{"formula": "BiGa4InSb4", "sg": "I-4", "xc": "HSE06", "calculated band gap [eV]": 0.3}
{"formula": "Br2ClCs3", "sg": "Immm", "xc": "PBE", "calculated band gap [eV]": 4.3}
{"formula": "RbRuOF4", "sg": "P21/m", "xc": "r2SCAN+rVV10", "calculated band gap [eV]": 1.3}
{"formula": "lead metagermanate", "sg": "R-3", "xc": "DD-r2SCANH with spin-orbit coupling", "calculated band gap [eV]": 4.8, "observed": "PbGeO3 (phase not stated): optical gap 3.94 eV (powder, nanostructure, flower-like microstructures of nanorods 100-300 nm wide, optical absorption edge)"}
{"formula": "Br3LiPb", "sg": "R-3", "xc": "HSE06", "calculated band gap [eV]": 4.0}
{"formula": "CuNa2O2", "sg": "Immm", "xc": "r²SCAN", "calculated band gap [eV]": 1.2}
{"formula": "Bi2F8Sr", "sg": "R-3m", "xc": "PBE0", "calculated band gap [eV]": 7.8}
{"formula": "CuSn3S6", "sg": "P-3m1", "xc": "r²SCAN", "calculated band gap [eV]": 0.0}